First-principles data

Task: estimate the r2SCAN+rVV10 result for the short-circuited W(110)/Pca2_1-ZrO₂(001)/W(110) heterostructure (8 cation planes thick, bcc W strained to fit the film, abrupt single-domain model, polarization counted from cubic fluorite, with 1/2 O added and 1/2 H added for each outermost cation at its top interface, polarized away from the top interface, at the interface that the polarization points away from) (remark: not checked against measurements).
Answer: greatest height of the film's O beyond its outermost cations 1.85 Å